First-principles data

According to PBE, MgCoF4 (space group Cmmm) (remark: doubtful: it includes the strain energy of another functional's geometry) has a formation energy per atom of -2.59 eV per atom.
At the PET-OMAD-S+D3(BJ) (machine-learned potential) level, In2AlAs3 (space group C222) shows a formation energy per atom of -0.20 eV per atom.
According to PET-OMat-S (machine-learned potential), In4AlAs3Sb2 (space group Cm) has a formation energy per atom of -0.20 eV per atom.
At the WC level, Hf2ZrCN2 (space group Imm2) (remark: doubtful: it includes the strain energy of another functional's geometry) shows a formation energy per atom of -1.68 eV per atom.
According to PBEsol, MgZn2O3 (space group P6_3mc) (remark: doubtful: it includes the strain energy of another functional's geometry) has a formation energy per atom of -1.83 eV per atom.
According to PBE, Tb8CoGa3 (space group P63mc) has a formation energy per atom of -0.40 eV per atom.
According to SevenNet-0 (machine-learned potential), Cu2AlGaO4 (space group Imm2) has a formation energy per atom of -1.73 eV per atom.
According to PBE, HfMoSi (space group Pnma) (remark: doubtful: it includes the strain energy of another functional's geometry) has a formation energy per atom of -0.69 eV per atom.
At the PBE level, CaPdCoAs2 (space group P-4m2) shows a formation energy per atom of -0.56 eV per atom.
At the PBE level, In4As3Sb (space group Cm) (remark: doubtful: it includes the strain energy of another functional's geometry) shows a formation energy per atom of -0.20 eV per atom.
At the LAK level, SnMoS3Se (space group P3m1) (remark: doubtful: it includes the strain energy of another functional's geometry) shows a formation energy per atom of -0.41 eV per atom.
At the r²SCAN+SOC level, HgZnS2 (space group P63mc) shows a formation energy per atom of -0.59 eV per atom.
According to r2SCAN, phenacite-type Ge3N4 (remark: doubtful: it includes the strain energy of another functional's geometry) has a formation energy per atom of -0.20 eV per atom. Measurements on Ge3N4 (phase not stated) find a formation enthalpy of -61.9 kJ/mol (298 K).
At the SevenNet-0 (machine-learned potential) level, Sn3Si (space group P-4m2) shows a formation energy per atom of 0.12 eV per atom.
According to PBEsol, TaTi3Si2Ge2 (space group Pmmm) has a formation energy per atom of -0.46 eV per atom.
At the rSCAN level, CrB-type ZrSi (remark: doubtful: it includes the strain energy of another functional's geometry) shows a formation energy per atom of -1.00 eV per atom. In experiments on ZrSi (phase not stated), the formation enthalpy is -155 kJ/mol (298 K).